First-principles data

| formula | space group | case | theory | result |
|---|---|---|---|---|
| PbHfSe₃Te | P3m1, #156 | +2.4% equibiaxial strain in (0001), other strain components zero | r2SCAN+rVV10 | density of states N(E) averaged over approximately E_F ± 0.2 eV 0.169 states/eV per atom; elastic strain energy 11.20 meV per atom; ⟨σ_∥⟩ (tension positive) 2.556 GPa |
| MgTaN2 | R-3m | - | r2SCAN | density of states N(E) averaged over approximately E_F ± 0.2 eV 0.254 states/eV per atom; average electron speed at the Fermi level 6.865 10⁵ m/s; Drude ħω_p (rms average over x, y and z) 5.625 eV; basal-plane Drude plasma energy ħω_p 6.586 eV; Drude plasma energy ħω_p along the c axis 2.861 eV; direction-averaged resistivity scaling figure of merit (ρ_0λ) 11.16 10⁻¹⁶ Ω m² |
| AuMoV₂ | P4/mmm, #123 | - | vdW-DF-cx | density of states N(E) averaged over approximately E_F ± 0.2 eV 1.110 states/eV per atom; average electron speed at the Fermi level 2.682 10⁵ m/s |
| Hf2TaNi | P4/mmm | - | optPBE-vdW | density of states N(E) averaged over approximately E_F ± 0.2 eV 0.811 states/eV per atom; average electron speed at the Fermi level 3.460 10⁵ m/s |
| NbNi3 | P63/mmc | - | WC | density of states N(E) averaged over approximately E_F ± 0.2 eV 0.566 states/eV per atom |
| Al₂Ni₃Co | P2/m, #10 | - | PBEsol+SOC | density of states N(E) averaged over approximately E_F ± 0.2 eV 0.895 states/eV per atom; maximum local spin moment 1.393 μB; magnitude of the largest atomic orbital magnetic moment 0.086 μB |
| AlCuIr₂ | P4mm, #99 | lattice parameters set to Ag₂CuAl values | PBEsol | density of states N(E) averaged over approximately E_F ± 0.2 eV 0.899 states/eV per atom; average electron speed at the Fermi level 3.024 10⁵ m/s; Drude ħω_p (rms average over x, y and z) 4.552 eV; basal-plane Drude plasma energy ħω_p 5.233 eV; Drude plasma energy ħω_p along the c axis 2.720 eV; direction-averaged resistivity scaling figure of merit (ρ_0λ) 9.756 10⁻¹⁶ Ω m² |
| Ag₂Au₃ | Immm, #71 | - | rev-vdW-DF2 | density of states N(E) averaged over approximately E_F ± 0.2 eV 0.265 states/eV per atom |